crystal  space group  system  theory  remark  calculated energy gap [eV]
Mo₂Si₃  P4̄c2  -  SCAN+rVV10  -  0.00
C₄H₁₀Se  P1  keeping the C₄H₁₀S lattice  r2SCAN+D3(BJ)  doubtful: a control may not isolate what it is meant to, or may not be quite as described  3.69